| Formula | Space group | System | Functional | Electron effective mass [m₀] |
|---|---|---|---|---|
| BaHSeI | P63mc | same cell size and shape as BaHSI | HSE06 | 0.69 |
| BaMgSbH | P4/nmm | - | GGA-PBEsol | 0.43 |
| CsRbH2Cl4 | I422 | under 0.5 GPa pressure | r²SCAN | 0.44 |
| In4Ga2AlP7 | R3m | +0.5% uniaxial strain along [1-100] | r²SCAN | 0.13 |